First-principles data

Compound & Case & Method & Remark & Electric quadrupole interaction constant C_Q(⁶⁷Zn) [MHz] & Quadrupole asymmetry parameter η \\
\hline
amorphous InGaZnO4 & Zn atom (bonded to 4 O; 3.88 Å from the defect) (the lower in coupling of 2 such) at an O vacancy holding one H (charge -1; as H on metal; the missing O was bonded to 1 In and 3 Ga; nearest metals Ga at 2.0 Å, Ga at 2.2 Å, Ga at 2.5 Å, In at 2.5 Å and In at 2.9 Å) & r2SCAN & such values missed their lab check; a learned potential made the glass; metals trap two of the electrons, and in HSE06 such forms are almost never as stable as charge +1 & -10.6 & 0.56 \\